{"formula": "SnBiSbSe4", "sg": "R3m", "case": "sheet, 1 layer", "xc": "PBE0", "remark": "doubtful: the step to a band edge, which was taken from another method's bands, may not hold here", "ionization energy [eV]": 6.0}
{"formula": "Cs2GeF6", "sg": "Fm-3m, #225", "case": "(110) slab, film 6.5 angstroms in thickness", "xc": "MS2", "ionization energy [eV]": 8.2}
{"formula": "Zn4Si3GeN8", "sg": "P1, #1", "case": "neutral point defect Vac_N (site 2 of 8), vs. pure elements, 32 atoms/cell", "xc": "MACE-MPA-0+D3(BJ) (machine-learned potential)", "E_f [eV]": 3.4}
{"formula": "Tl2PbSnTe4", "case": "(100) film, about 7 Å thick ({0001} on the underlying hexagonal axes), with Rb for the outermost Tl", "xc": "DFT (PBEsol)", "average nearest-neighbor distance ⟨d_NN⟩ [Å]": 3.098, "thickness between the outermost atoms [Å]": 7.510, "separation between a replacement atom and the closest atom in the rest of the thin film [Å]": 3.365}
{"formula": "D019 Ir3W", "sg": "P6_3/mmc, #194", "case": "(0001) slab, film 8.8 angstroms in thickness", "xc": "r2SCAN meta-GGA", "surface formation energy [J/m²]": 2.8}
{"formula": "PbCaBa2O", "sg": "P4/mmm, #123", "xc": "DFT (PBE)", "remark": "doubtful: the cell and its end members may not have kept one structure", "energy relative to the composition-weighted average of Ba3PbO and Ca3PbO in their Pm-3m forms [meV/atom]": 61.81}
{"formula": "Li2AuCd", "sg": "Fm-3m", "case": "neutral Cd vacancy, 32-atom cell, from the pure elements", "xc": "DFT (PBEsol)", "E_f [eV]": 0.7}
{"formula": "SnTiS4", "case": "atomically thin sheet", "xc": "RPBE", "ionization energy [eV]": 6.4}
{"formula": "Ta2O5", "sg": "Cmmm, #65", "case": "(010) slab, film 19.7 angstroms in thickness", "xc": "DFT (PBE)", "ionization energy [eV]": 5.6}
{"formula": "tetragonal FeTe", "sg": "P4/nmm, #129", "xc": "PBE+D3(BJ)", "heat of formation [eV per atom]": -0.1}
{"formula": "orthorhombic NiGe", "sg": "Pnma", "case": "(010) surface, 7.0 Å film", "xc": "DFT-LDA", "E_vac − E_F [eV]": 4.6}
{"formula": "pyrite-type PdSe2", "case": "neutral point defect Pd_Se, cell size N_atoms = 24", "xc": "DFT (PBE)", "average nearest-neighbor outward relaxation at the defect site [Å]": 0.040, "max. displacement of host atoms [Å]": 0.177}
{"formula": "Pb3Si5", "sg": "Pmm2, #25", "case": "point defect B_Si (site 2 of 5), sublattice concentration 1/20", "xc": "r2SCAN meta-GGA", "substitution energy E_sub [eV]": 0.3}
{"formula": "SnHfO4", "case": "(010) slab, thickness ≈ 10 Å, indexed as {110} in the underlying tetragonal cell", "xc": "DFT (PBEsol)", "unit cell dimension a [Å]": 3.199, "unit cell dimension b [Å]": 6.785, "average nearest-neighbor distance ⟨d_NN⟩ [Å]": 2.022, "thickness between the outermost atoms [Å]": 9.512}
{"formula": "VHfS4", "sg": "P2/m, #10", "case": "atomically thin sheet, 2 ML", "xc": "PBE+D3(BJ)", "average nearest-neighbor distance ⟨d_NN⟩ [Å]": 2.414, "thickness between the outermost atoms [Å]": 8.610, "average layer-to-layer distance [Å]": 5.619}
{"formula": "AlGa2In2As5", "sg": "Cm, #8", "case": "(010) slab, film 8.2 angstroms in thickness", "xc": "HSE06@PBE", "calculated VBM–CBM gap [eV]": 1.7}
{"formula": "BiSb3S3Te3", "sg": "Cm, #8", "case": "atomically thin sheet, 2 ML", "xc": "PBEsol+D3", "remark": "doubtful", "conduction band minimum below the vacuum level [eV]": 4.5}
{"formula": "Al3Ag", "sg": "P2/c, #13", "case": "(010) slab, film 11.5 angstroms in thickness", "xc": "r2SCAN meta-GGA", "calculated VBM–CBM gap [eV]": 0.0}
{"formula": "Sb2O5", "sg": "Cmcm", "measured": "Sb2O5 (C2/c): formation enthalpy = -232 kcal/mol, or -1.44 eV/atom (298 K)", "xc": "r2SCAN meta-GGA", "remark": "doubtful: it includes the strain energy of another functional's geometry", "heat of formation [eV per atom]": -1.4}
{"formula": "Ir3V", "sg": "I4/mmm, #139", "case": "(100) slab, film 9.5 angstroms in thickness", "xc": "PBE+rVV10L", "E_vac − E_F [eV]": 5.1}
{"formula": "Al3InSb2As2", "sg": "Cmm2", "xc": "r2SCAN meta-GGA", "m_e* [m_e]": 0.13}
{"formula": "NbSb2O3", "sg": "P4/mmm, #123", "xc": "DFT (PBEsol)", "remark": "doubtful: the cell and its end members may not have kept one structure", "energy relative to the composition-weighted average of NbO and SbO in their Pm-3m forms [meV/atom]": 187.6}
{"formula": "CdAs2O6", "sg": "P-31m, #162", "case": "(11-20) slab, film 9.8 angstroms in thickness", "xc": "HSE06@PBE", "conduction band minimum below the vacuum level [eV]": 5.8}
{"formula": "BaS2", "sg": "C2/c, #15", "case": "(010) slab, film 4.8 angstroms in thickness", "xc": "DFT (PBE)", "surface formation energy [J/m²]": 0.4}